DFT results

## amorphous SiO2 surface with an F coverage of 4.1 nm⁻², reaction Si* + F* + C2H6(g) → Si(C2H5)* + HF(g) at a top Si atom (originally bonded to 3 O and 1 F), 1.45 nm² cell
ωB97M-V//r2SCAN+rVV10 results
remark: not checked against measurements; one patch of a glass that a learned potential made
reaction energy for uptake of the ligand: 1.38 eV

## fluorinated α-Al2O3(0001) with 10.2 F/nm², reaction Al(HCOO)2* + F* + HCOOH(g) → Al(HCOO)3* + HF(g) at a top Al atom (originally bonded to 3 F and 3 O), in a rebuilt form of the surface, 1.37 nm² cell
rev-vdW-DF2//r2SCAN+rVV10 results
remark: not checked against measurements; the starting site has a lower form; the surface has many rebuilt forms, and lower ones may exist
reaction energy for uptake of the ligand: 0.44 eV

## β-phase ZrF4(100), reaction Zr* + TMEDA(g) → Zr(TMEDA)* (TMEDA = tetramethylethylenediamine) at a top Zr atom (originally bonded to 6 F), 1.54 nm² cell
HSE06-D3(BJ)//r2SCAN+rVV10 results
remark: not checked against measurements
reaction energy for uptake of the ligand: -1.84 eV

## HfF4(100), reaction Hf(NH3)* + NH3(g) → Hf(NH3)2* at a top Hf atom (originally bonded to 6 F), 1.52 nm² cell
HSE06-D3(BJ)//r2SCAN+rVV10 results
remark: not checked against measurements
reaction energy for uptake of the ligand: -1.06 eV

## fluorinated (-111)-oriented slab of monoclinic HfO2 with 18.3 × 10¹⁴ fluorine atoms per cm², reaction Hf* + F* + Hhfac(g) → Hf(hfac)* + HF(g) at a top Hf atom (originally bonded to already come out onto the surface, 6.3 Å from its site, and has 6 F), in a rebuilt form of the surface, 1.31 nm² cell
RPBE//r2SCAN+rVV10 results
remark: not checked against measurements; the surface has many rebuilt forms, and lower ones may exist; the surface is metastable, as it has a lower form
reaction energy for uptake of the ligand: 1.41 eV

## (101) facet of anatase TiO2, fluorinated with 10.3 F per nm², reaction Ti(hfac)2* + F* + Hhfac(g) → Ti(hfac)3* + HF(g) at a top Ti atom (originally bonded to 4 O and 2 F), 1.16 nm² cell
HSE06-D3(BJ)//r2SCAN+rVV10 results
remark: not checked against measurements; a state may be metastable; crowded by its periodic images; the last uptake includes an O atom's return to its site
reaction energy for uptake of the ligand: 0.49 eV

## fluorinated (-111)-oriented slab of monoclinic HfO2 with 18.3 × 10¹⁴ fluorine atoms per cm², reaction Hf(HCOO)2* + F* + HCOOH(g) → Hf(HCOO)3* + HF(g) at a top Hf atom (originally bonded to already come out onto the surface, 6.3 Å from its site, and has 6 F), in a rebuilt form of the surface, 1.31 nm² cell
HSE06-D3(BJ)//r2SCAN+rVV10 results
remark: not checked against measurements; the surface has many rebuilt forms, and lower ones may exist; the surface is metastable, as it has a lower form
reaction energy for uptake of the ligand: 0.01 eV

## F-terminated β-Ga2O3(010) (11.6 F/nm²), reaction Ga* + CO(g) → Ga(CO)* at a top Ga atom (originally bonded to 3 F and 2 O), 1.37 nm² cell
RPBE//r2SCAN+rVV10 results
remark: not checked against measurements; the surface is metastable, as it has a lower form
reaction energy for uptake of the ligand: -0.30 eV

## clean (111) surface of bixbyite In2O3, reaction In(OCH3)* + CH3OH(g) → In(OCH3)2* + H* (on O) at a top In atom (originally bonded to 5 O), 1.78 nm² cell
r2SCAN+rVV10 results
remark: not checked against measurements; a state may be metastable
reaction energy for uptake of the ligand: -1.79 eV

## NiCl2(10-14) facet, reaction Ni* + Cl* + CH3OH(g) → Ni(OCH3)* + HCl(g) at a top Ni atom (originally bonded to 5 Cl), 1.44 nm² cell
ωB97M-V//r2SCAN+rVV10 results
remark: not checked against measurements
reaction energy for uptake of the ligand: 0.29 eV

## LaF3(0001) facet, reaction La* + F* + SiI4(g) → LaI* + SiFI3(g) at a top La atom (originally bonded to 9 F), 1.33 nm² cell
r2SCAN+rVV10 results
remark: not checked against measurements
reaction energy for uptake of the ligand: -0.72 eV

## amorphous-state GaF3, reaction Ga(CH3)* + F* + Al(CH3)3(g) → Ga(CH3)2* + AlF(CH3)2(g) at a top Ga atom (originally bonded to 5 F), 1.39 nm² cell
rev-vdW-DF2//r2SCAN+rVV10 results
remark: not checked against measurements; a state may be metastable; one site of one small amorphous model
reaction energy for uptake of the ligand: -0.35 eV

## amorphous-state AlF3, reaction Al(C2H5)* + F* + C2H6(g) → Al(C2H5)2* + HF(g) at a top Al atom (originally bonded to 5 F), 1.39 nm² cell
r2SCAN+rVV10 results
remark: not checked against measurements; a state may be metastable; one site of one small amorphous model
reaction energy for uptake of the ligand: 3.20 eV

## amorphous-state AlOF, reaction AlBr2* + F* + HBr(g) → AlBr3* + HF(g) at a top Al atom (originally bonded to 4 F and 2 O), in a rebuilt form of the surface, 1.39 nm² cell
r2SCAN+rVV10 results
remark: not checked against measurements; a state may be metastable; one site of one small amorphous model
reaction energy for uptake of the ligand: 1.01 eV

## LaCl3(10-10) facet, reaction La* + Cl* + Hacac(g) → La(acac)* + HCl(g) at a top La atom (originally bonded to 8 Cl), 1.96 nm² cell
r2SCAN+rVV10 results
remark: not checked against measurements
reaction energy for uptake of the ligand: -0.24 eV

## MgF2(110) facet, reaction Mg(CO)* + CO(g) → Mg(CO)2* at a top Mg atom (originally bonded to 5 F), 1.58 nm² cell
RPBE//r2SCAN+rVV10 results
remark: not checked against measurements; a state may be metastable
reaction energy for uptake of the ligand: 1.77 eV

## HfF4(100) facet, reaction Hf* + F* + Zn(C2H5)2(g) → Hf(C2H5)* + ZnF(C2H5)(g) at a top Hf atom (originally bonded to 6 F), 1.52 nm² cell
RPBE//r2SCAN+rVV10 results
remark: not checked against measurements
reaction energy for uptake of the ligand: 1.37 eV

## fluorinated wurtzite ZnO(10-10), with 11.9 F per nm², reaction Zn(HCOO)* + F* + HCOOH(g) → Zn(HCOO)2* + HF(g) at a top Zn atom (originally bonded to 4 F and 1 O), 1.34 nm² cell
r2SCAN+rVV10 results
remark: not checked against measurements; the surface is metastable, as it has a lower form
reaction energy for uptake of the ligand: -0.63 eV

## fluorinated (110) surface of rutile SnO2 bearing 9.3 F atoms per nm², reaction Sn(CH3)* + F* + Al(CH3)3(g) → Sn(CH3)2* + AlF(CH3)2(g) at a top Sn atom (originally bonded to 5 O and 1 F), 1.29 nm² cell
rev-vdW-DF2//r2SCAN+rVV10 results
remark: not checked against measurements; a state may be metastable; sensitive to the slab's thickness
reaction energy for uptake of the ligand: 0.73 eV